compound & symmetry & system & theory & remark & result \\
\hline
methylated a-SiO2 slab modeling SiOCH, bearing 2.8 Si-CH3 groups and 1.4 OH groups per nm² & - & reaction O-H* + Ta(NtBu)(NMe2)3 → O-Ta(NHtBu)(NMe2)3* (Ta(NtBu)(NMe2)3 = (tert-butylimido)tris(dimethylamido)tantalum) at a full inhibitor layer of (dimethylamino)trimethylsilane (bound by SiMe3(NMe2) + H* → SiC3H9* + C2H7N; 0.7 per nm²), 1.45 nm² cell, gas at 10 Pa & transition-state theory on rev-vdW-DF2//r²SCAN+rVV10 & not checked against measurements; one patch of a glass that a learned potential made; the slab may have a lower form; with estimated vibrations & log10 of the rate constant from the adsorbed state in s⁻¹ at 250 °C 3.4 \\
initially clean m-HfO2(-111) after O → 2 F exchange at 10.7 O sites per nm² & - & removal of one surface atom as HfF4(g), 1.31 nm² cell & RPBE//r²SCAN+rVV10 & not checked against measurements; a rebuilt layer, which a real surface needn't reach; an upper bound & E_removal (easiest site found, any ligands from the surface) 1.40 eV \\
gas-phase reaction Se(OEt)2 + H2O → Se(OH)(OEt) + EtOH & - & - & PBE0-D3(BJ) & not checked against measurements; the barrier from the reactants' complex may be much higher & single-step enthalpy of the transition state relative to separated reactants at 298 K 111.2 kJ mol⁻¹; entropy change from separated reactants to the transition state of one step (298 K, 1 bar) -156 J/(mol K) \\
amorphous In-Ga-Zn oxide (In:Ga:Zn = 4:2:3) & - & O atom (bonded to 4 In; 3.17 Å from the defect) at interstitial H (charge +1; as a hydroxyl; nearest metals In at 2.6 Å, In at 2.7 Å, Zn at 2.9 Å, In at 3.2 Å and In at 3.3 Å) & r²SCAN & such values missed their lab check; a learned potential made the glass & ¹⁷O quadrupole coupling constant (C_Q) 2.46 MHz; asymmetry parameter of the nuclear quadrupole interaction 0.25 \\
a-Al2O3 with a surface OH coverage of 7.2 per nm² & - & reaction O-H* + MoO2Cl2 → O-MoO2Cl* + HCl at a full inhibitor layer of CF3C2H4SH (bound by CF3C2H4SH + OH* → C3H4SF3* + H2O; 2.7 per nm²), 1.11 nm² cell & r²SCAN+rVV10 & not checked against measurements; one patch of a glass that a learned potential made; the separated products may be too high; the slab has a lower form & reaction energy between isolated reactants and isolated products -0.41 eV \\
diamond cubic Si & Fd-3m & N on Si's site, net spin 0 μB at charge +1 and 1 μB at charge 0 & DD-r²SCAN & such values missed their lab check & vertical luminescence energy for conduction-band electron capture, initial defect charge +1 0.47 eV; E_opt (vertical), hole photoionization to the valence band from charge +1 0.68 eV \\
solid W(C7H7O2)(allyl)(CO)2 (C7H7O2 has SMILES COC([O-])=C1C=CC=C1) & - & molecular crystal, space group C2/c, 4 formula units per primitive cell, hypothetical packing copied from the Mo analogue & r²SCAN+rVV10//rev-vdW-DF2 & the same calculation in rev-vdW-DF2 missed its lab check on differences between like compounds & sublimation energy excluding zero-point and thermal contributions 131.9 kJ mol⁻¹; Δ_subH at 298 K (approximated by static Δ_subE − 2RT) 126.9 kJ mol⁻¹ \\
CH2N adsorbed on the Al/Rh-terminated RhAl(110) surface & - & - & r²SCAN+rVV10//rev-vdW-DF2 & the same calculation in rev-vdW-DF2 missed its lab check & ΔEf (vs. CH4(g), NH3(g), H2(g)) 1.30 eV \\
amorphous InGaZnO4 & - & O atom (bonded to 3 In and 1 Ga; 3.19 Å from the defect) at interstitial H (charge +1; as a hydroxyl; nearest metals Zn at 2.3 Å, Zn at 2.3 Å, Zn at 2.5 Å, In at 2.6 Å and Ga at 2.9 Å) & r²SCAN & not checked against measurements; a learned potential made the glass; without the cell's charged background, about 0.2 eV higher per unit of positive charge; with the core hole its sign may differ & O 1s BE shift (initial state only) vs. mean O BE of the defect-free film 0.32 eV; O 1s binding energy shift in the initial-state approximation, relative to the same atom without the defect 0.07 eV \\
clean (110)-oriented RuAl surface & - & surface Al atom (bonded to 6 Ru and 4 Al, and to W of the adsorbate; 0.1 Å below the adsorbate-free surface's top heavy atom; one of 2 alike) beside reacted WCl5 (split into Cl3W (on Al and Ru) and 2 × Cl (on Al and Ru)), coverage 1.00 per nm² & PBEsol ΔSCF on r²SCAN+rVV10 geometries & its lab check passed, but had no case like this; other products may be lower & Al 2p3/2 binding energy shift relative to the substrate peak 0.32 eV \\
pair of neutral Ni and Ga atoms in vacuum & - & lowest electronic state found, classical scattering by the repulsive part of the potential, Ga striking Ni at rest, by laboratory energy & scalar-relativistic r²SCAN & not checked against measurements & Sn at 219 eV 383 eV Å²; Sn at 656 eV 726 eV Å²; Sn at 2188 eV 1290 eV Å²; Sn at 6564 eV 1960 eV Å² \\
sinoite (disilicon dinitride oxide) & - & aluminum incorporated on the silicon sublattice (Al_Si), net spin 2 μB at charge +1 and 1 μB at charge 0 & HSE & - & (1+/0) charge transition level above the VBM 0.04 eV; donor ionization energy (1+/0) 6.55 eV \\
gaseous SbH2I & - & name: dihydridoiodoantimony & binary-encounter-Bethe (BEB) theory on Hartree-Fock orbitals with an ωB97M-V threshold & not checked against measurements & electron-impact total ionization cross section (TICS) at 70 eV 10.7 Å²; electron-impact total ionization cross section (TICS) at 100 eV 9.65 Å²; electron-impact total ionization cross section (TICS) at 200 eV 6.89 Å²; electron-impact total ionization cross section (TICS) at 500 eV 3.73 Å²; electron-impact total ionization cross section (TICS) at 1000 eV 2.18 Å² \\
Si4O5N2 on Si(001) & - & Si atom (bonded to 3 O at 1.62 to 1.68 Å and 1 N at 1.75 Å; 4.4 Å from the defect's centre; 2.8 Å into the amorphous Si4O5N2 from the interface) at interstitial H (charge +1; 4.9 Å into the amorphous Si4O5N2 from the interface) in a stack & r²SCAN ΔSCF on HSE06 geometries & atoms' shifts narrowly missed their lab check; one small model of the interface; the frozen core made Si's shifts 12% too large in test molecules; includes this model's interface dipole & Si 2p binding energy shift with respect to the average in the interior of defect-free silicon 4.69 eV \\
transition state of the gas-phase reaction MoO2Br2 + SiH3OH → MoO(OSiH3)(OH)Br2 & - & singlet path; second reactant: a molecular model of a lone silanol, in its smallest model; surface modeled: silica & ωB97X-D3(BJ) & - & bond-breaking H···O distance 1.24 Å; order of the breaking hydrogen-oxygen bond from Mayer analysis 0.38; length of the developing molybdenum–oxygen bond 2.09 Å; Mayer bond order (MBO) of the Mo–O bond being formed 0.56; length of the developing hydrogen–oxygen bond 1.18 Å; Mayer bond order (MBO) of the H–O bond being formed 0.51 \\
hexagonal germania & - & oxygen divacancy (V_O–V_O), charge +1, spin 1/2, about C1 symmetry, nucleus: Ge with 4 O at 1.70 to 1.92 Å, part of the defect, 4.74 Å from the atom with the most spin & PBEsol on HSE06 geometries & this charge is never the stable one; the isotropic part lacks core polarization & a_iso(⁷³Ge) -0.02 MHz; anisotropic ⁷³Ge hyperfine coupling constant b (A∥ = a + 2b) -0.02 MHz \\
amorphous Ga-Zn mixed oxide with a molar Ga-to-Zn ratio of 5:1 & - & Ga atom (neighbours O at 1.82, 1.84, 1.85 and 1.85 Å; nearest metal Ga at 3.09 Å; 3.67 Å from the defect) at an O vacancy holding one H (charge 0; as H on metal; the missing O was bonded to 3 Ga; nearest metals Ga at 1.6 Å, Ga at 1.8 Å, Ga at 2.3 Å, Ga at 3.4 Å and Ga at 3.5 Å) & r²SCAN & not checked against measurements; a learned potential made the glass; this method's Ga and In couplings were 30 to 70% too small in two measured radicals; the isotropic part lacks core polarization; this form is never the stable one in HSE06 & isotropic ⁶⁹Ga hyperfine interaction A_iso 56.2 MHz; smallest-magnitude principal component of the ⁶⁹Ga HFC tensor 53.6 MHz; principal value of A(⁶⁹Ga) with the second-largest magnitude 53.8 MHz; principal value of A(⁶⁹Ga) with the largest magnitude 61.1 MHz \\
adsorbate-free W (110) facet & - & surface W atom (bonded to H and 10 W, and to C of the adsorbate; level with the adsorbate-free surface's top heavy atom) beside reacted GaEt3 (split into C4H10Ga (on W) and C2H5 (on W)), coverage 0.88 per nm² & PBEsol ΔSCF on r²SCAN+rVV10 geometries & its lab check passed, but had no case like this; other products may be lower & binding energy Eb of the tungsten 4f7/2 level with respect to the Fermi energy after calibration to one experimental line 31.27 eV; W 4f7/2 binding energy shift relative to the substrate peak -0.12 eV \\
H_i defect in amorphous Ga-Zn oxide, cation ratio Ga:Zn = 2:1 & - & 168-atom sample no. 7 & DD-PBE0 & a learned potential made the glass; not checked against measurements & (+1/-1) transition level below the conduction band minimum (most stable site for each charge state, hydride only for charge -1) 0.30 eV; EC − ε(+1/-1) with each charge state at its lowest-energy site 0.33 eV \\
zinc-blende aluminum antimonide & - & tantalum incorporated on the aluminum sublattice (Ta_Al) & HSE & a further charge may be stable & upper limit of the stable charge-state range 1 e \\
pair of neutral Ge and Zr atoms in vacuum & - & lowest electronic state found, relative to the separate atoms & scalar-relativistic MP2 & not checked against measurements & interatomic potential energy U(r) at r = 1.6 Å 9.871 eV; interatomic potential energy U(r) at r = 1.8 Å 2.104 eV; interatomic potential energy U(r) at r = 2 Å -0.918 eV; interatomic potential energy U(r) at r = 2.2 Å -2.672 eV \\
gaseous SnH2(OMe) & - & name: dihydrido(methoxo)tin & binary-encounter-Bethe (BEB) theory on Hartree-Fock orbitals with an ωB97M-V threshold & not checked against measurements & electron-impact total ionization cross section (TICS) at 10 eV 0.271 Å²; electron-impact total ionization cross section (TICS) at 12 eV 0.594 Å²; electron-impact total ionization cross section (TICS) at 15 eV 1.63 Å²; electron-impact total ionization cross section (TICS) at 20 eV 3.61 Å²; electron-impact total ionization cross section (TICS) at 30 eV 6.46 Å²; electron-impact total ionization cross section (TICS) at 50 eV 8.60 Å² \\
the reaction SiBr2Cl2* → SiBrCl2* + Br* on Si-terminated Mo5Si3(110) & - & - & optB88-vdW//rev-vdW-DF2 & the same calculation in rev-vdW-DF2 missed its lab check; DFT didn't follow the whole path & intrinsic activation energy of the surface step, from the adsorbed reactant 0.35 eV; apparent activation barrier, referenced to the gas-phase reactant -0.24 eV \\
adsorbate-free Rh (111) facet & - & adsorbed atomic Cl, coverage 1.01 per nm² & r²SCAN on r²SCAN+rVV10 geometries & - & Φ_(surface+adsorbate) 5.13 eV \\
gaseous BiI & - & name: bismuth monoiodide & binary-encounter-Bethe (BEB) theory on Hartree-Fock orbitals with an ωB97M-V threshold & not checked against measurements & maximum total electron-impact ionization cross section 11.1 Å²; position of the maximum in the electron ionisation cross-section 48 eV \\
P21/c-phase ZrO2 doped with lanthanum (6.25% of cations), with oxygen vacancies on 1.56% of oxygen sites for charge compensation and on another 1.56% without compensation & - & stress-free, one quasi-random Zr30La2O62 cell & r²SCAN+rVV10 & - & cell angle beta 98.4 degrees; volume per cation site 35.45 Å³ \\
transfer of one chlorine atom from adsorbed MoO2Cl to the Mo/N-terminated β-Mo2N(001) surface to leave adsorbed MoO2 & - & - & r²SCAN+rVV10//rev-vdW-DF2 & this method puts whole depositions too far uphill & reaction energy for separately adsorbed reactants and products -0.39 eV \\
CH3CHCH3(ads) → CH3CHCH2(ads) + H(ads) on Si-terminated C54-phase TiSi2(111) & - & - & RPBE//rev-vdW-DF2 & - & intrinsic activation energy of the surface step, from the adsorbed reactant 1.43 eV \\
pair of bare Cu(111) and, as its reference, amorphous HfO2 with 6.7 OH/nm² & - & initial uptake of HfCl4 after the inhibitor (dimethylamino)trimethylsilane (100 Pa; a layer with a one-molecule gap in each cell wherever it stays), precursor at 10 Pa & transition-state theory on rev-vdW-DF2//r²SCAN+rVV10 (no better than guessing on published processes) & this method missed its lab check on sticking probabilities; first steps on ideal surfaces, not a film's selectivity; one patch of a glass that a learned potential made; the limits are for a further step that takes 1 s or no time; this approach missed its lab check on selectivity; uptake on HfO2 may be too high & lower limit of log_10[R_uptake(Cu(111))/R_uptake(HfO2)] at 150 °C -8.8; lower limit of log_10[R_uptake(Cu(111))/R_uptake(HfO2)] at 250 °C -10.2; upper limit of the common logarithm of the uptake rate on Cu(111) divided by that on HfO2, 150 °C 0.0; upper limit of the common logarithm of the uptake rate on Cu(111) divided by that on HfO2, 250 °C 0.0 \\
gas-phase reaction TiCl3(NEt2) → TiHCl3 + EtN=CHMe & - & - & PBE0-D3(BJ) & - & absolute value of the TS imaginary frequency 194 cm⁻¹; TS C-H bond distance (cleaving bond) 1.921 Å; TS Ti-N bond distance (cleaving bond) 2.182 Å; Ti···H separation in the TS structure for the nascent bond 1.703 Å \\
amorphous Si3N4 with 4.3×10¹⁴ cm⁻² NH2 and 4.3×10¹⁴ cm⁻² NH & - & RuO4 adsorbed on a full inhibitor layer of HCOOH (bound by HCOOH + NH2* → CHO2* + NH3; 4.3 per nm²), less one molecule per cell,, 1.16 nm² cell & transition-state theory on r²SCAN+rVV10 & not checked against measurements; one patch of a glass that a learned potential made; the slab has a lower form; with estimated vibrations & molecular desorption activation energy from the local Arrhenius slope at 250 °C 0.55 eV; log10 of the pre-exponential for desorption of the adsorbed molecule without reaction, in s⁻¹, at 250 °C 15.4; log10[k_des,mol (s⁻¹)] at 150 °C 8.8; log10[k_des,mol (s⁻¹)] at 250 °C 10.1; log10[k_des,mol (s⁻¹)] at 350 °C 10.9 \\
gaseous BCl(dmae) & - & name: chloro(2-dimethylaminoethoxo)boron & ωB97M-V//ωB97X-D3(BJ) & not checked against measurements & adiabatic EA (anion relaxes to weakly associated fragments) 0.89 eV \\